chalcopyrite MgGeSb2 / r2SCAN+rVV10 / density: 4.55 g/cm^3 / ΔE vs. competing phases: 93 meV per atom / crystal binding energy relative to isolated atoms: 2.97 eV/atom
V3Co2SiO (Fd-3m, no. 227) / r2SCAN meta-GGA / density: 6.92 g/cm^3 / ΔE vs. competing phases: 3 meV per atom / crystal binding energy relative to isolated atoms: 5.37 eV/atom / density of states at the Fermi level: 0.37 per eV per atom
AlB2-type VB2 (P6/mmm), (11-22) surface / r2SCAN meta-GGA / surface formation energy: 2.38 J/m2
Mg11SnAs8 (P-3m1, no. 164), temperature: 900, bands: hse06, carriers: electrons, doping: 19 / strained cells' levels (r2SCAN, without spin-orbit coupling) / deformation potential constant E_1 for electrons: 1.6 eV
Na4Hf3O7(O2) (P212121) / r2SCAN0 (remark: without LO-TO splitting) / maximum zone-center phonon frequency (no LO-TO splitting): 1054 1/cm
Tb2GeH3 (Cmcm, no. 63) / r2SCAN meta-GGA / bulk resistivity at room temperature: 36.1 μΩ-cm
Sc2RuSn (F-43m, no. 216) / r2SCAN meta-GGA / density: 7.04 g/cm^3 / ΔE vs. competing phases: 136 meV per atom / crystal binding energy relative to isolated atoms: 4.95 eV/atom
MnPtO4 (P2_12_12, no. 18) / r2SCAN+U / volume per atom: 10.0 Å³/atom
ordered CdGe0.5Si0.5As2 (I-4, no. 82) / r2SCAN+rVV10 / formation energy per atom: -0.16 eV/atom
chalcopyrite-type BeSiP2 / r2SCAN+rVV10 / density: 2.48 g/cm^3 / ΔE vs. competing phases: -153 meV per atom / crystal binding energy relative to isolated atoms: 4.40 eV/atom
KCuO2 (Pmmm, no. 47), temperature: 300 / r2SCAN+U / largest principal value of the r2SCAN+U BTE lattice thermal conductivity tensor at room temperature: 30.62 W m⁻¹ K⁻¹ / average κ_L at room temperature without isotope scattering (r2SCAN+U, phonon BTE): 13.26 W m⁻¹ K⁻¹ / four-phonon scattering fraction for heat-carrying modes at room temperature from the Boltzmann transport equation with r2SCAN+U: 15.8 % / mean free path at which the normalized cumulative κ_ph reaches 0.5 at room temperature in r²SCAN+U BTE calculations: 11.3 nm / lattice thermal conductivity along the a axis at room temperature from the Boltzmann transport equation with r2SCAN+U: 30.62 W m⁻¹ K⁻¹ / lattice thermal conductivity along the b axis at room temperature (BTE, r2SCAN+U): 3.59 W m⁻¹ K⁻¹
Li2Ti3Pd2CuIn3 (I-4m2), (112) surface / r2SCAN meta-GGA / surface formation energy: 1.47 J/m2
TlGaO2 (Ima2, no. 46) / r2SCAN+rVV10 / net magnetization: 0.00 μB/atom
LiMgPdSn-type TiFeCoAl / r2SCAN meta-GGA / net magnetization: 0.00 μB/atom
IrAsS3 (Pnma, no. 62) / HSE06+D3 / ε_s: 23.4
TiSnF6 (C2), (110) surface / DFT (PBEsol) / surface formation energy: 0.17 J/m2
Tb4Ga2O9 (P2_1/c, no. 14), temperature: 300 / Boltzmann equation in PET-OMat, on a structure that the potential relaxed and DFT didn't / relative coherence contribution to the lattice thermal conductivity at room temperature (BTE, machine-learned potential): 27.00 % / four-phonon scattering rate normalized to the total rate for heat-carrying phonons at room temperature (BTE with MLP force constants): 8.0 % / phonon mean-free-path at a normalised accumulated thermal conductivity of 0.5 at room temperature (Peierls–Boltzmann equation, ML interatomic potential): 33.8 nm / 300 K lattice thermal conductivity (LTC) along a from the Peierls–Boltzmann equation using a machine-learned potential: 2.15 W m⁻¹ K⁻¹ / κ_L along b at room temperature (BTE, MLIP): 1.54 W m⁻¹ K⁻¹ / κ_ph ∥ c (300 K, BTE, ML potential): 2.07 W m⁻¹ K⁻¹
CaCo5O10 (Cc, no. 9) / r2SCAN+U / density: 4.40 g/cm^3 / ΔE vs. competing phases: 83 meV per atom
TaRe3C2 (P-6m2, no. 187) / r2SCAN meta-GGA / RMS Fermi velocity v_F,rms: 3.97 10⁵ m/s / ω_p,a: 4.16 eV / unscreened plasma frequency along b: 4.16 eV / c-axis plasma frequency: 2.95 eV
Ag2ZnSiTe4 (I-4, no. 82) / HSE06 hybrid DFT / formation energy per atom: -0.30 eV/atom
Hf4C3Br2 (P-3m1, no. 164) / r2SCAN meta-GGA / bulk modulus B_0: 60 GPa
VPt3 (P6_3/mmc, no. 194) / r2SCAN meta-GGA / ΔE vs. competing phases: 25 meV per atom / density of states at the Fermi level: 1.14 per eV per atom
BiTh3Te2 (P-3m1, no. 164) / DFT (PBEsol) / Allen–Dynes logarithmic average frequency: 11.1 meV / electron–phonon coupling constant times mean square phonon energy: 25 meV²
CaY4ReIr2AlH24(10-17) slab (R3m, no. 160) / r2SCAN meta-GGA (remark: may be polar) / surface formation energy: 0.84 J/m2
GeSeS (Pmmn, no. 59) / an independent-particle absorption spectrum (r2SCAN+D4, shifted to HSE06's gap) / computed absorption onset relative to the band gap: 0.73 eV / birefringence at a wavelength of 589 nm: 0.440 / n at 589 nm: 2.73
Gd2Y2O4TeF2 (I4/mmm) / r2SCAN meta-GGA / maximum atomic magnetic moment μ_max: 6.85 μ_B / saturation magnetisation μ_0M_s: 0.00 T / energy of the lowest non-ferromagnetic order relative to the ferromagnetic state: -3 meV per magnetic atom
Sc4PdAu5 (P4/mmm, no. 123) / r2SCAN meta-GGA / computed band-gap energy: 0.00 eV
NaCa2Ga2N2F (Cmcm) / r2SCAN meta-GGA / shear modulus: 44 GPa / E-modulus: 109 GPa
CaTa2O6 (Pbcn, no. 60) / r2SCAN meta-GGA / density: 7.28 g/cm^3 / ΔE vs. competing phases: 22 meV per atom / crystal binding energy relative to isolated atoms: 7.16 eV/atom
GeSbTe(0001) slab (P-3m1, no. 164) / r2SCAN+rVV10 / surface formation energy: 0.16 J/m2
ordered KIn0.5Ga0.5Sn2 (Cc, no. 9) / r2SCAN meta-GGA / shear modulus: 27.7 GPa / E-modulus: 66 GPa
β-SrHfS3 / r2SCAN+rVV10 / volume per atom: 23.0 Å³/atom